compound & space group & theory & result \\
\hline
Th3Am2O9 & I-4m2 & DFT-r2SCAN & calculated direct band gap 0.15 eV; calculated energy gap including spin-orbit interaction 0.00 eV \\
rhombohedral SrHfP2 & R3m, no. 160 & DFT-r2SCAN & free-carrier plasma frequency 1.41 eV; root mean square (RMS) electron velocity on the Fermi surface 4.07 ×10⁵ m/s; ρλ 107 ×10⁻¹⁶ Ω m²; minimum plasma frequency 0.85 eV; maximum plasma frequency 1.62 eV; product of bulk resistivity and mean free path (ρ_0λ) along the optimal axis 84.3 ×10⁻¹⁶ Ω m² \\
monoclinic Cs2Ce2MgSe6 & C2/m, no. 12 & r2SCAN+rVV10 & Mg-site V_zz -0.124 ×10²¹ V/m²; electric field gradient asymmetry η at the magnesium nucleus 0.69; magnitude of the Mg quadrupole coupling constant 0.597 MHz; maximum magnesium nuclear quadrupole resonance (NQR) frequency 0.166 MHz \\
NaSn2VCl8 & P2/m & r2SCAN+U+rVV10 & hole effective mass at 9° from the normal to the ab plane 0.69 m_e; hole effective mass along b 2.1 m_e; hole effective mass m_h* at 9° from [100] 2.1 m_e \\
Cs2RbMnCl6 & I4/mmm & r2SCAN+U+rVV10 & Mn atomic magnetic moment μ(Mn) 3.74 μ_B \\
hexagonal Cs3OBr & P6_3/mmc, no. 194 & r2SCAN+rVV10 & effective mass of electrons in the (001) plane 0.37 m_e; electron effective mass along c 0.39 m_e \\
hexagonal LiTcO4·3H2O & P6_3mc, no. 186 & DFT-HSE06 & calculated direct band gap 5.08 eV; calculated energy gap including spin-orbit interaction 5.05 eV \\
tetragonal KCu2P & I4_1/amd, no. 141 & DFT-r2SCAN & m_e* 0.23 m_e \\